Computed values

HSE06 run on pyrochlore Cd2Sb2O7 finished: formation energy = -1.37 eV/atom